Simulation summary

Compound, Space group, System, Functional, Remark, Result
substitution of C₃H₃N₂⁻ for H₂O in aqueous [Fe(H₂O)₆]³⁺ to form [Fe(C₃H₄N₂)(OH)(H₂O)₄]²⁺, -, "ligand, in any protonation state: imidazole", r2SCAN-D4/SMD//B3LYP-D4 with 12 explicit outer waters, the same calculation in ωB97M-V/SMD missed its lab check; the method's mean absolute error on like measurements is 1.9 log units; a structure keeps a stray imaginary mode, log10 of the binding constant at 25 °C 17.3
zinc-blende AlAs, F4̄3m, palladium incorporated on the aluminum sublattice (Pd_Al), HSE06 hybrid DFT, -, emission width at 300 K (electron capture at charge 0) 0.23 eV
monoclinic HfO₂, P2₁/c, "hydrogen-hydrogen pair (Hᵢ–Hᵢ), charge +1, spin 1/2, about C1 symmetry, nucleus: Hf with 7 O at 2.05 to 2.24 Å, 3.33 Å from the atom with the most spin", DD-PBE0 on HSE06 geometries, "hardly checked against measurements for such a metal; this charge is never the stable one; the orbital term is left out, and may be large; the isotropic part lacks core polarization", isotropic ¹⁷⁷Hf hyperfine coupling a 16.8 MHz; axial ¹⁷⁷Hf hyperfine coupling b (A∥ = a + 2b) -0.88 MHz
antiparallel bilayer of H-MoTe2 in AbA BaB stacking, -, "sites lettered from the bottom, anions in capitals", rev-vdW-DF2, not checked against measurements, valence band maximum relative to the vacuum above -5.042 eV; conduction band minimum relative to the vacuum above -4.076 eV
bcc Rb, -, -, PBEsol + Boltzmann transport with electron-phonon scattering, -, "phonon-limited resistivity at 295 K 13.8 μΩ cm; electron mean free path at 295 K, as ρλ over the phonon-limited resistivity 18.0 nm"
monoclinic Ga₂O₃, -, "chromium incorporated on the gallium sublattice (Cr_Ga), octahedral Ga site, neutral, 3 unpaired electrons, 1e20 defects/cm³", HSE06 (partly with r2SCAN force constants) + T-matrix and Boltzmann transport, the same calculation in r2SCAN missed its lab check; leaves out scattering by the defect's spin or reorientation; the longest shear waves are probably too slow, mean phonon-defect scattering rate from the mass change alone (1 THz) 0.0050 ns⁻¹
gas-phase dissociative electron attachment e⁻ + Mo(NtBu)(NH2) → Mo(NtBu) + NH2⁻, -, -, PBE0-D3(BJ)//ωB97X-D3(BJ), not checked against measurements; a ground state's spin is unsure, thermochemical threshold energy at 0 K 3.65 eV
"freestanding ZrO₂ membrane with (001) faces and 2 cation layers, derived from the monoclinic P21/c polymorph", -, with 2 H2O taken up on each face per 27 Å² cell, r2SCAN on r2SCAN+rVV10 geometries, not checked against measurements, energy relative to the bulk monoclinic (P21/c) phase and free H2O at 0 K -78.0 meV per cation